{"compound": "an O vacancy with added Cl near the interface of amorphous HfO2 on amorphous SiO2", "system": "5.5 Å into the amorphous HfO2 from interface 1", "method": "HSE06", "remark": "one site in one model; a metastable level; includes a wider rearrangement of the stack; this method missed its lab check", "transition level above valence band of amorphous HfO2 (+3/+2) [eV]": 1.15}